Formula	System	Theory	Remark	C 1s binding energy shift relative to defect-free bulk in the initial-state approximation (single atom 2.4 Å from the defect centre) [eV]	Initial-state C 1s core-level binding-energy shift relative to the perfect crystal, averaged over 2 atoms 2.8 Å from the defect center [eV]	C 1s BE(defective) − BE(pristine), initial state only, 2-atom mean for the lower-valued of 2 kinds of site at 3.1 Å from the defect centre [eV]	Carbon 1s initial-state chemical shift in binding energy, referenced to the perfect lattice and averaged over the 2 atoms in the higher-valued of 2 distinct sets lying 3.1 Å from the centre of the defect [eV]	C 1s binding energy shift relative to defect-free bulk in the initial-state approximation (single atom 3.6 Å from the defect centre) [eV]	Initial-state C 1s core-level binding-energy shift relative to the perfect crystal, averaged over 2 atoms 3.7 Å from the defect center [eV]
4H-SiC	germanium–oxygen complex (GeSi–OC), 4H polytype, charge 0, on the Si site with 4 C at 1.89 to 1.90 Å and the C site with 4 Si at 1.89 Å	r²SCAN	such values missed their lab check	0.31	-0.07	-0.06	0.36	0.30	-0.12